Calculated properties

CsIrS2 (#164) by RS-DDH → calculated smallest valence-to-conduction band gap at the same k-point 2.407 eV
AgSc2AsSe2 (I-4m2), +3% uniaxial strain along [100] by optB88-vdW → calculated smallest valence-to-conduction band gap at the same k-point 1.473 eV
wurtzite AlP (P63mc), -1% biaxial strain in the (0001) plane by DSH → calculated smallest valence-to-conduction band gap at the same k-point 3.514 eV; vs experiment: unstrained AlP (F-43m): smallest direct gap 3.6 eV (298 K)
Tl3NbSe4 (#217) by DFT-LDA → calculated smallest valence-to-conduction band gap at the same k-point 1.823 eV